compound	symmetry	theory	result
rhombohedral CeCr3(BO3)4	#155	r²SCAN+U	net magnetic moment 0.5 μB/atom
Al	P4132	r2SCAN	electrons per atom (filled shells, Al 3p) 2.0; band centre from the Fermi level (filled shells, Al 3p) -4.50 eV
lawsonite (CaAl2Si2O7(OH)2·H2O)	#63	r2SCAN	mean Bader basin volume (Ca) 12.2 Å³; mean Bader basin volume (Al) 3.2 Å³; mean Bader basin volume (H) 1.5 Å³; mean Bader basin volume (Si) 2.8 Å³; mean Bader basin volume (O) 13.9 Å³
YMo2F11	Ibam	r²SCAN+U	electron mass (along b) 1.8 m_e; electron mass (along a) 2.8 m_e; electron mass (along c) 15 m_e
LaAsSe	P21/m	r²SCAN+rVV10	bulk modulus 72 GPa
Cs3RbTh2Te6	C2/m	r²SCAN+rVV10	mean Bader basin volume (Cs) 42.1 Å³; mean Bader basin volume (Rb) 29.2 Å³; mean Bader basin volume (Th) 24.9 Å³; mean Bader basin volume (Te) 53.8 Å³
cubic Li6VO5Cl	#216	r2SCAN	mean electron effective mass 8.20 m_e
monoclinic Rb2OsBr4Cl2	#12	r²SCAN+rVV10	volume 30 Å³/atom
cubic Rh-Pd-In-Sn compound RhPdInSn	#216	r2SCAN	nearest neighbours (Pd–In) 2.82 Å; nearest neighbours (Rh–In) 2.82 Å; nearest neighbours (Rh–Sn) 2.82 Å
monoclinic RaEuAgS3 (radium europium silver sulfide)	#12	r²SCAN+rVV10	net magnetic moment 1.0 μB/atom
orthorhombic Y-Pt-Ga compound Y2PtGa3	#69	r2SCAN	interband ε2 (0.5 eV) 49; interband ε2 (0.75 eV) 35; interband ε2 (1 eV) 18; interband ε2 (1.25 eV) 17; interband ε2 (1.5 eV) 16; interband ε2 (2 eV) 17
tetragonal MgNi2P2 (magnesium nickel phosphide)	#139	r2SCAN	nearest neighbours (P–P) 2.17 Å; nearest neighbours (Ni–P) 2.23 Å; nearest neighbours (Mg–P) 2.91 Å
hexagonal Ca4Mg3H14 (calcium magnesium hydride)	#189	r2SCAN	mean Bader basin volume (Ca) 13.3 Å³; mean Bader basin volume (Mg) 5.6 Å³; mean Bader basin volume (H) 11.3 Å³
Sr2InSbO6	C2/m	r2SCAN	elastic constant (C46) -3.3 GPa
tetragonal La3Mn2N6 (lanthanum manganese nitride)	#139	r2SCAN	mean Bader charge (La) 1.91 e; mean Bader charge (Mn) 1.52 e; mean Bader charge (N) -1.46 e
cubic Ca-Be compound CaBe13	#226	r2SCAN	absorption of a small sphere in water (400 to 700 nm) 16 μm²/μm³; absorption of a small sphere in water (700 to 1350 nm) 3.9 μm²/μm³